{"compound": "Al2SeS", "space_group": "P-6m2, #187", "method": "HSE06@PBE", "calculated energy band gap [eV]": 1.99}
{"compound": "HfSn2O6", "space_group": "P-3m1, #164", "method": "HSE06@PBE", "calculated energy band gap [eV]": 2.93}